At the HSE06-D3(BJ)//r2SCAN+rVV10 with a CCSD(T) cluster correction level, the reaction O-Si(SiCl3)Cl2* + H2 → O-SiH(SiCl3)Cl* + HCl (co-reactant's ligand exchange; following O-H* + Si2Cl6 → O-Si(SiCl3)Cl2* + HCl; the grafted Si is bonded to one O of the surface; SiCl3 = trichlorosilyl) on α-cristobalite SiO<sub>2</sub>(101) surface with 4.9 single silanol groups/nm² (1.63 nm² cell) (remark: not checked against measurements) shows a reactant adsorption energy (negative if bound) of -0.08 eV, a reaction energy from separated reactants to separated products of 0.92 eV, an energy of the adsorbed products relative to the separated reactants, prior to desorption of 0.69 eV and a desorption energy of the gaseous byproduct of 0.23 eV.